Computed values

Compound	Symmetry	System	Method	Ionisation energy [eV]
Zn2GeO4	Pnma	(210) surface	DFT-r2SCAN	7.35